When Ca1 F6 Mn1 (#12) is calculated with HSE, the largest single-site spin moment (m_max) is 2.863 Bohr magnetons and the energy per atom referenced to the R-3 structure is 0.19 meV/atom. When Co2 Hf1 S8 Zr2 (#12) (at the lattice parameters of Mn2HfZr2S8) is calculated with HSE, the largest single-site spin moment (m_max) is 1.034 Bohr magnetons. We ran MGGAC on FeTeBr (R3m) (remark: not the ground state) and found that its largest single-site spin moment (m_max) is 3.404 Bohr magnetons. When Cl6 Cr1 Mg1 Rb1 (#149) (at the lattice parameters of RbMgCrBr6) is calculated with HSE, the largest single-site spin moment (m_max) is 2.995 Bohr magnetons.